DFT results

WC run on HfSn2S4Se2, sheet, +2.4% biaxial strain in its plane (remark: doubtful) finished: ionization potential (IP) = 6.55 eV
PBEsol run on GeBrI, sheet (remark: doubtful) finished: ionization potential (IP) = 6.29 eV
LDA run on GaTe, sheet, +0.5% biaxial strain in its plane finished: ionization potential (IP) = 5.16 eV
PBEsol run on ordered MoS1.5Se0.5, sheet, -0.5% biaxial strain in its plane (remark: doubtful) finished: ionization potential (IP) = 5.54 eV
HSE06@PBE run on GaSe, sheet, +1.5% uniaxial strain along a shortest lattice vector, other dimensions held finished: ionization potential (IP) = 6.20 eV
PBE run on WMoS4, sheet, +2% biaxial strain in its plane finished: ionization potential (IP) = 5.71 eV
PBEsol run on ordered PbS0.5Se0.5, sheet (remark: doubtful) finished: ionization potential (IP) = 4.40 eV
HSE06 run on ZrSe2, sheet, on the lattice of PtSe2 finished: ionization potential (IP) = 5.89 eV
vdW-DF-C09 run on GeTe, sheet finished: ionization potential (IP) = 4.25 eV
LDA run on HSnPO3, sheet finished: ionization potential (IP) = 6.28 eV
PBEsol run on ordered AsSbS1.5Te1.5, sheet finished: ionization potential (IP) = 4.80 eV
r2SCAN run on AlFeP2S6, sheet finished: ionization potential (IP) = 4.42 eV
PBE run on ordered InSe0.5S0.5, sheet, +2% biaxial strain in its plane (remark: doubtful) finished: ionization potential (IP) = 6.14 eV
PBE run on AlPN2, sheet, +0.8% biaxial strain in its plane finished: ionization potential (IP) = 5.91 eV
rSCAN run on In2TeSe, sheet, +2% biaxial strain in its plane (remark: doubtful) finished: ionization potential (IP) = 5.73 eV
HSE06 run on TiSnTeSSe2, sheet, +0.5% biaxial strain in its plane (remark: doubtful: the step to a band edge, which was taken from another method's bands, may not hold here) finished: ionization potential (IP) = 5.94 eV
PBE run on MoSSe, sheet, +2% biaxial strain in its plane (remark: doubtful) finished: ionization potential (IP) = 5.33 eV
LAK run on Bi2Te3, sheet finished: ionization potential (IP) = 5.63 eV
PBE run on GeBi2Te4, sheet, +3% biaxial strain in its plane finished: ionization potential (IP) = 5.31 eV
PBEsol run on SnSe, sheet, on the lattice of GeSe finished: ionization potential (IP) = 4.11 eV
optB88-vdW run on HfSe2, sheet finished: ionization potential (IP) = 5.85 eV
PBEsol run on Al6Se5S, sheet finished: ionization potential (IP) = 5.95 eV
PBE run on ordered AlSe0.75S0.25, sheet finished: ionization potential (IP) = 5.85 eV
PBEsol run on ZrNCl, sheet, -1.2% biaxial strain in its plane finished: ionization potential (IP) = 6.38 eV